First-principles data

We ran r2SCAN on r2SCAN+rVV10 geometries on a surface O atom (bonded to Si; accepting an H bond from N, accepting an H bond from O; level with the adsorbate-free surface's top heavy atom) beside reacted Nb(NtBu)(NEt2)3 (turned into C16H41N4Nb (with H2 from the slab, on O)) on hydroxylated α-cristobalite SiO2(101) (single silanols, 4.9 OH/nm²) (θ = 0.61 nm⁻²) (remark: other products may be lower) and found that its Bader charge of O (ground state) is -1.53 e and its Bader charge of O (with the core hole, counting its charge) is -0.86 e.
We ran r2SCAN on r2SCAN+rVV10 geometries on a surface O atom (bonded to H and 2 Al, and to Zr of the adsorbate; donating 2 H bonds to O; level with the adsorbate-free surface's top heavy atom; one of 3 alike) beside intact adsorbed ZrBr4 on hydroxylated α-Al2O3(0001), with 15.3 bridging OH per nm² (coverage 0.73 per nm²) and found that its Bader charge of O (ground state) is -1.48 e, its Bader charge of O (with the core hole, counting its charge) is -0.94 e and its range of the initial-state O 1s shifts over the like atoms (highest less lowest) is 0.23 eV.
We ran r2SCAN meta-GGA on the (Si_Hf + V_O) complex in monoclinic hafnium oxide (P21/c) (charge 0, on the O site with 3 Hf at 2.04 to 2.14 Å, atom: O with 1 Si at 1.70 Å and 2 Hf at 2.11 to 2.20 Å, 1.7 Å from the defect) and found that its Bader charge of O (ground state) is -1.49 e and its change in the Bader charge of O (from the perfect crystal) is -0.20 e.